First-principles data

Task: estimate the HSE06 + one-dimensional multiphonon theory result for Ga-site Ta in ZB gallium arsenide (overall spin moment 0 μB when the defect charge is +2, 1 μB when it is +1) (remark: other routes probably dominate; such values missed their lab check badly, and real capture can be far faster).
Answer: direct multiphonon capture cross-section at 300 K (hole capture at charge +1) 7.6e-19 cm², direct multiphonon capture cross-section at 150 K (hole capture at charge +1) 5.6e-19 cm², direct multiphonon capture cross-section at 450 K (hole capture at charge +1) 7.8e-19 cm², direct multiphonon capture coefficient at 300 K (hole capture at charge +1) 1.2e-11 cm³/s and activation energy of the capture cross-section near 300 K (hole capture at charge +1) 0.00 eV